InBNSb (space group P3m1), biaxially strained by -1.2% in the ordered crystal's own (0001) plane by AM05 => density of states within about 0.4 eV of the Fermi level 0.149 states/eV per atom
ordered W₀.₅Mo₀.₅Ge₀.₅Si₁.₅ (space group Cm), substitutional arsenic impurity at the germanium site, 16.7% As substitution by optB88-vdW => density of states within about 0.4 eV of the Fermi level 0.170 states/eV per atom
TaMoS₂Se₂ (space group P3m1), substitutional antimony impurity at the selenium site (next to 3 Mo), 1 out of 8 by LDA (remark: doubtful) => density of states within about 0.4 eV of the Fermi level 0.525 states/eV per atom
Na2CdPb (space group F-43m), Sn substituting for Cd, 1 in 8 by PBEsol => density of states within about 0.4 eV of the Fermi level 0.278 states/eV per atom
WMoCuAl5 (space group P4/mmm), Pt substituting for Cu, 1 in 4 by PBE => density of states within about 0.4 eV of the Fermi level 0.287 states/eV per atom
niobium tungsten silicide Nb₃WSi₈ (space group Immm) by LDA => density of states within about 0.4 eV of the Fermi level 0.288 states/eV per atom
InSb₃Te₆ (space group Cm), neutral vacant tellurium site (site 5 of 6), supercell size: 30 atoms by r2SCAN+D3(BJ) => density of states within about 0.4 eV of the Fermi level 0.228 states/eV per atom
strontium lanthanum iron oxide SrLaFe₂O₆ (space group R32), neutral boron interstitial defect, supercell size: 40 atoms by PBEsol => density of states within about 0.4 eV of the Fermi level 0.393 states/eV per atom, spin polarisation near the Fermi level -54.39 %, largest spin moment on one atom 2.873 μB
Si₃GeCSn (space group Cm) by rev-vdW-DF2 (remark: doubtful) => density of states within about 0.4 eV of the Fermi level 0.144 states/eV per atom
TaWSSe₃ (space group P3m1), substitutional bismuth impurity at the sulfur site, 1 out of 4 by r2SCAN+rVV10 => density of states within about 0.4 eV of the Fermi level 0.318 states/eV per atom
Nb3Sb (space group Pm-3n), neutral Sb vacancy, 32-atom cell by r²SCAN => density of states within about 0.4 eV of the Fermi level 0.881 states/eV per atom
ordered WGe₀.₇₅Si₁.₂₅ (space group Amm2), substitutional arsenic impurity at the germanium site (site 2 of 3), 1 out of 6 by LDA => density of states within about 0.4 eV of the Fermi level 0.193 states/eV per atom
Si4Ge3C (space group P-43m) by r²SCAN => density of states within about 0.4 eV of the Fermi level 0.055 states/eV per atom
TaS2, sheet by WC (remark: doubtful) => density of states within about 0.4 eV of the Fermi level 0.450 states/eV per atom
ordered Hf₀.₂Zr₀.₈N (space group R3̄m) by PBEsol => density of states within about 0.4 eV of the Fermi level 0.332 states/eV per atom
C15 ScAl2 (space group Fd-3m) by PBEsol => density of states within about 0.4 eV of the Fermi level 0.545 states/eV per atom
lanthanum nickel silicide La₂NiSi₃ (space group P6̄m2), neutral hydrogen interstitial defect, supercell size: 24 atoms by LDA => density of states within about 0.4 eV of the Fermi level 0.655 states/eV per atom
ordered W₀.₅Mo₀.₅ (space group Amm2) by revPBE => density of states within about 0.4 eV of the Fermi level 0.559 states/eV per atom
MnCoAlIn (space group Imma) by PBE => density of states within about 0.4 eV of the Fermi level 0.886 states/eV per atom, spin polarisation near the Fermi level -38.26 %, largest spin moment on one atom 2.588 μB, energy of mixing from MnCoAl2 and MnCoIn2 in the P4/mmm structure 109.3 meV/atom
Fe-Co-Ni compound Fe₆Co₅Ni (space group Pmmm), substitutional zinc impurity at the cobalt site (site 3 of 3), 20% Zn substitution by vdW-DF => density of states within about 0.4 eV of the Fermi level 0.937 states/eV per atom, spin polarisation near the Fermi level -66.11 %, net spin moment of the cell 23.67 μB, largest spin moment on one atom 2.721 μB
niobium rhenium silicide NbReSi (space group P6̄2m), substitutional hafnium impurity at the niobium site, 16.7% Hf substitution by r2SCAN+rVV10 => density of states within about 0.4 eV of the Fermi level 0.471 states/eV per atom
Be-Ti compound Be₃Ti (space group C2/m), neutral vacant beryllium site (site 2 of 3), supercell size: 36 atoms by PBEsol => density of states within about 0.4 eV of the Fermi level 0.556 states/eV per atom, spin polarisation near the Fermi level -3.59 %, net spin moment of the cell 5.437 μB, largest spin moment on one atom 0.583 μB
Ru (space group Fm-3m) by PBE => density of states within about 0.4 eV of the Fermi level 1.083 states/eV per atom
Co2Si (space group Pnma) by PBEsol => density of states within about 0.4 eV of the Fermi level 0.993 states/eV per atom, spin polarisation near the Fermi level -3.98 %, largest spin moment on one atom 0.299 μB